| formula | symmetry | theory | net magnetization [μ_B/atom] |
|---|---|---|---|
| monoclinic KCeVWO$_{6}$ | Cm | r2SCAN+U | 0.0 |
| triclinic Li$_{3}$Fe(BO$_{3}$)$_{2}$ | P$\bar{1}$ | r2SCAN+U | 0.0 |
| orthorhombic BaCeAuSe$_{3}$ | Cmcm | r2SCAN+rVV10 | 0.0 |
| Ca2NiN2 | C2/m | DFT (r2SCAN) | 0.0 |
| tetragonal LaAcCr$_{2}$O$_{8}$ | I$\bar{4}$m2 | r2SCAN+U | 0.0 |
| ZrFeNiAl | F-43m | DFT (r2SCAN) | 0.0 |
| orthorhombic Cr$_{2}$MnZnN | Amm2 | DFT (r2SCAN) | 0.0 |
| Ba3CaAm2O9 | P-3m1 | DFT (r2SCAN) | 0.0 |
| C36 TiCo$_{2}$ | - | DFT (r2SCAN) | 0.7 |
| triclinic MoO(SO$_{4}$) | P$\bar{1}$ | r2SCAN+U | 0.0 |
| MnPtAuZn | P4mm | DFT (r2SCAN) | 0.0 |
| rhombohedral Rb$_{4}$CaPu$_{3}$O$_{8}$ | R$\bar{3}$m | r2SCAN+U | 0.9 |